Calculated properties

NiAl (Pm-3m), under a constant hydrostatic pressure of 8 GPa, in tension along [111], other stresses relaxed, stress and strain counted from the hydrostatic state / r2SCAN meta-GGA (remark: past the first instability in r2SCAN) / length of the most stretched Ni–Al bond at 15% tensile strain 2.810 Å / length of the most stretched Ni–Al bond at 17.5% tensile strain 2.871 Å / length of the most stretched Ni–Al bond at 20% tensile strain 2.932 Å / length of the most stretched Ni–Al bond at 22.5% tensile strain 2.993 Å / length of the most stretched Ni–Al bond at 25% tensile strain 3.054 Å / length of the most stretched Ni–Al bond at 27.5% tensile strain 3.115 Å